First-principles data

With r2SCAN-D4//PBE0-D3(BJ), we obtain for the gas-phase reaction Ta(OH)3 → Ta(OH)2 + OH (remark: not checked against measurements; a ground state's spin is unsure) a bond dissociation energy at 298 K (as an enthalpy) of 502.2 kJ/mol.
With r2SCAN-D4//PBE0-D3(BJ), we obtain for the gas-phase reaction SnCl3(NEt2) → SnCl3 + NEt2 (remark: not checked against measurements) a bond dissociation energy at 298 K (as an enthalpy) of 216.3 kJ/mol.
Calculations on the gas-phase reaction Si5H12 → Si(SiH3)3 + SiH3 with CCSD(T)//PBE0-D3(BJ) yield a bond dissociation energy at 298 K (as an enthalpy) of 303.7 kJ/mol.
Calculations on the gas-phase reaction Zr(MeCp)(NEt2)3 → Zr(MeCp)(NEt2)2 + NEt2 with PBE0-D3(BJ) (remark: not checked against measurements) yield a bond dissociation energy at 298 K (as an enthalpy) of 325.0 kJ/mol and an entropy change of the reaction at 298 K and 1 bar of 221 J/(mol K).
With ωB97M-V//PBE0-D3(BJ), we obtain for the gas-phase reaction BH3(PMe3) → BH3 + PMe3 (remark: this method missed its lab check) a bond dissociation energy at 298 K (as an enthalpy) of 162.6 kJ/mol, a free energy change ΔG for the reaction at 298 K, 1 bar of 120 kJ/mol, a free energy change ΔG for the reaction at 500 K, 1 bar of 90 kJ/mol and a free energy change ΔG for the reaction at 700 K, 1 bar of 62 kJ/mol.
Calculations on the gas-phase reaction Mg(dmamp)2 → Mg(dmamp) + dmamp (dmamp: 1-dimethylamino-2-methyl-2-propoxo) with r2SCAN-D4//PBE0-D3(BJ) (remark: not checked against measurements) yield a bond dissociation energy at 298 K (as an enthalpy) of 443.5 kJ/mol.
With r2SCAN-D4//PBE0-D3(BJ), we obtain for the gas-phase reaction ZnHI → ZnI + H a bond dissociation energy at 298 K (as an enthalpy) of 314.6 kJ/mol.
Calculations on the gas-phase reaction SbH2Ph → SbH2 + Ph with r2SCAN-D4//PBE0-D3(BJ) (remark: not checked against measurements) yield a bond dissociation energy at 298 K (as an enthalpy) of 251.5 kJ/mol.
With PBE0-D3(BJ), we obtain for the gas-phase reaction Pb(OEt)2 → Pb(OEt) + OEt (remark: not checked against measurements) a bond dissociation energy at 298 K (as an enthalpy) of 255.9 kJ/mol and an entropy change of the reaction at 298 K and 1 bar of 186 J/(mol K).
With ωB97M-V//PBE0-D3(BJ), we obtain for the gas-phase reaction BCl2(NEt2) → BCl(NEt2) + Cl (remark: not checked against measurements) a bond dissociation energy at 298 K (as an enthalpy) of 514.0 kJ/mol, a free energy change ΔG for the reaction at 298 K, 1 bar of 469 kJ/mol, a free energy change ΔG for the reaction at 500 K, 1 bar of 438 kJ/mol and a free energy change ΔG for the reaction at 700 K, 1 bar of 406 kJ/mol.
With PBE0-D3(BJ), we obtain for the gas-phase reaction Y(iBu)Cl2 → YCl2 + iBu (remark: not checked against measurements) a bond dissociation energy at 298 K (as an enthalpy) of 273.7 kJ/mol and an entropy change of the reaction at 298 K and 1 bar of 182 J/(mol K).
Calculations on the gas-phase reaction InH2(OEt) → InH2 + OEt with CCSD(T)//PBE0-D3(BJ) (remark: not checked against measurements) yield a bond dissociation energy at 298 K (as an enthalpy) of 336.1 kJ/mol.